Simulation summary

Task: estimate the ωB97M-V//ωB97X-D3(BJ) result for the gas-phase fragmentation [Ge(SH)<sub>2</sub>]⁺ → [Ge(SH)]⁺ + SH (remark: not checked against measurements).
Answer: reaction energy for dissociation at 0 K 1.55 eV